DFT results

Ca3Ni4As4 (Immm) by r2SCAN → bulk elastic modulus 91 GPa
LiAg2NbSe4 (P-42m) by r²SCAN+rVV10 → bulk elastic modulus 18 GPa
YAgZnF6 (P-31c) by r2SCAN → bulk elastic modulus 48 GPa
Ta3VRu (C2/m) by r2SCAN → bulk elastic modulus 223 GPa
Ba6Mg5Zn (Cmmm, no. 65) by r2SCAN → bulk elastic modulus 17 GPa
Er4Sb3 (I-43d, no. 220) by r²SCAN+rVV10 → bulk elastic modulus 77 GPa
Pd2AgAl3 (P4/mmm) by r2SCAN → bulk elastic modulus 146 GPa
NaLa2IrO6 (P21/c, no. 14) by r2SCAN → bulk elastic modulus 114 GPa
cubic NaWO3 by r²SCAN+U → bulk elastic modulus 215 GPa
cubic Li3Bi by r2SCAN → bulk elastic modulus 30 GPa
BaLa2Co (P-3m1, no. 164) by r2SCAN → bulk elastic modulus 21 GPa
NaH6TeO6F (R3) by r²SCAN+rVV10 → bulk elastic modulus 42 GPa